{"formula": "Ti3Mn2Pd", "sg": "P4/mmm", "case": "lattice fixed to that of Hf3Mn2Pd", "xc": "GGA-PBEsol", "electronic DOS in a window of about ±0.2 eV centered on the Fermi energy [states/eV per atom]": 0.584}
{"formula": "ZrAl3-type Pd3In", "sg": "I4/mmm", "case": "-1% (100) biaxial strain", "xc": "HSE", "average volume per atom [Å³/atom]": 16}
{"formula": "GaTaO4", "sg": "Cmmm", "xc": "HSE", "lowest optical-branch frequency at the BZ center (negative for an imaginary mode) [1/cm]": 94.52}
{"formula": "ZnSnF6", "sg": "P312", "xc": "GGA-PBEsol", "ε(0)": 7}
{"formula": "BaWO4", "sg": "I41/amd", "xc": "GGA-PBEsol", "ε(0)": 7, "observed": "BaWO4 (I41/a): static permittivity 8.2 (ceramic, microwave)"}
{"formula": "RuNi4", "sg": "R-3m", "xc": "MACE-MPA-0 (machine-learned potential)", "ΔHf [eV atom⁻¹]": 0.1}
{"formula": "Na2InAsI6", "sg": "R3", "xc": "HSE", "remark": "without LO-TO splitting", "top zone-centre optical mode [1/cm]": 156}
{"formula": "YGaF6", "sg": "Fm-3m", "case": "-2% (001) biaxial strain", "xc": "GGA-PBEsol", "average volume per atom [Å³/atom]": 16}
{"formula": "TiCo5", "sg": "Cmmm", "xc": "PET-OMat-S (machine-learned potential)", "lowest optical-branch frequency at the BZ center (negative for an imaginary mode) [1/cm]": 146.9}
{"formula": "AgAlO2", "sg": "P63/mmc", "case": "-1% biaxial strain in the (0001) plane", "xc": "PET-OMAD-S (machine-learned potential)", "orientation-averaged phonon thermal conductivity at 300 K [W/(m·K)]": 45.54, "phonon thermal conductivity κph in the plane normal to c at 300 K [W/(m·K)]": 50.58, "c-axis lattice thermal conductivity at 300 K [W/(m·K)]": 35.46, "lattice thermal conductivity (κxx + κyy + κzz)/3 at 300 K with one isotope per element [W/(m·K)]": 46.11}
{"formula": "PtSe", "sg": "R3m", "xc": "DFT-LDA", "remark": "doubtful", "electronic DOS in a window of about ±0.2 eV centered on the Fermi energy [states/eV per atom]": 0.481}
{"formula": "Ca2LaTaO6", "sg": "R-3", "case": "-1.6% (0001) biaxial strain", "xc": "GGA-PBEsol", "E_strain [meV atom⁻¹]": 7.092, "half-trace of the in-plane stress tensor (compression negative) [GPa]": -5.047}
{"formula": "tetragonal Ru2Ge3", "case": "at a pressure of 6 GPa", "xc": "GGA-PBEsol", "remark": "without LO-TO splitting", "top zone-centre optical mode [1/cm]": 352}
{"formula": "Ca2AuGa3", "sg": "Cm", "case": "-2.4% [001] uniaxial strain, lateral dimensions fixed", "xc": "GGA-PBEsol", "electronic DOS in a window of about ±0.2 eV centered on the Fermi energy [states/eV per atom]": 0.369, "E_strain [meV atom⁻¹]": 3.639, "σ (uniaxial, tension positive) [GPa]": -2.554}
{"formula": "M'-LuTaO4", "sg": "P2/c", "xc": "r²SCAN", "remark": "without LO-TO splitting", "top zone-centre optical mode [1/cm]": 823}
{"formula": "Rb2Ga2SeTe3", "sg": "C2", "xc": "SevenNet-l3i5 (machine-learned potential)", "average volume per atom [Å³/atom]": 38}